{"formula": "Ti2Fe2IrRhAl2", "sg": "P-4m2, #115", "case": "neutral Ir-site vacancy (V_Ir), 32-atom cell, chemical potentials of the pure elements", "xc": "LDA", "remark": "doubtful: it includes the strain energy of another functional's geometry", "E_f [eV]": 3.74}
{"formula": "Ta3Pt4", "sg": "I4/mmm, #139", "xc": "PBEsol", "V/N [Å^3/atom]": 16.2}
{"formula": "orthorhombic RuB2", "case": "(110) facet, t_film = 4.9 Å", "xc": "SevenNet-0 (machine-learned potential)", "surface energy per unit area [J m-2]": 1.60}
{"formula": "BaCa2ZnSe4", "sg": "Cmcm", "case": "Lu substituting for Ba, 25% Lu", "xc": "r2SCAN", "unit-cell parameter a [Å]": 4.227, "b-axis lattice constant [Å]": 13.93, "unit-cell edge length c [Å]": 14.52, "⟨d_NN⟩ (dopant site, 6-fold coordination) [Å]": 2.976, "change in average atomic volume [%]": -2.585}
{"formula": "Sc5PSe4", "sg": "I4/m", "case": "(100) surface, 8.5 Å film", "xc": "r2SCAN", "electronic density of states near the Fermi level (within about 0.2 eV) [states/eV per atom]": 0.518}
{"formula": "CdSnP2 chalcopyrite", "case": "Re dopant on a Sn site, 1 in every 10 substituted", "experiment": "undoped CdSnP2 (chalcopyrite, I-42d): band gap = 1.17 eV (direct, lowest interband transition A)", "xc": "r2SCAN", "calculated widest gap in the density of states around E_F [eV]": 0.439, "calculated energy separation between the highest filled and lowest empty states [eV]": 0.439}
{"formula": "YC", "sg": "C2/m", "case": "(010) surface, 8.7 Å film", "xc": "PBEsol", "electronic density of states near the Fermi level (within about 0.2 eV) [states/eV per atom]": 0.773}
{"formula": "BaZn2Bi2", "sg": "I4/mmm", "case": "(100) surface, 5.0 Å film", "xc": "HSE06", "remark": "doubtful: it includes the strain energy of another functional's geometry", "surface energy per unit area [J m-2]": 0.46}
{"formula": "TaNb4CN4", "sg": "I4mm, #107", "case": "(110) facet, t_film = 8.8 Å", "xc": "HSE06", "E_vac − E_F [eV]": 3.04}
{"formula": "CdZn5S2Se4", "sg": "P1, #1", "case": "substitutional As impurity at the Se site (As_Se) (site 2 of 4), substitution level 1/8", "xc": "WC", "remark": "doubtful", "total magnetization of the cell [μ_B]": 0.000, "maximum site-projected spin moment [μ_B]": 0.000}
{"formula": "Hg3Zn2Te5", "sg": "C2, #5", "xc": "PBEsol", "incompressibility [GPa]": 45}
{"formula": "InAlAsSb", "sg": "P3m1, #156", "xc": "HSE06", "calculated widest gap in the density of states around E_F [eV]": 0.395, "calculated energy separation between the highest filled and lowest empty states [eV]": 0.395}